Computed values

hexagonal Pt3Sn intermetallic (P63/mmc, no. 194), (0001) surface plane, 9.2 Å film / DFT-HSE06 / work function: 5.3 eV